Simulation summary

compound & symmetry & method & total magnetic moment per atom [μB/atom] \\
\hline
scheelite-type sodium lanthanum tungstate & I4̄ & HSE06+D3 & 0.00 \\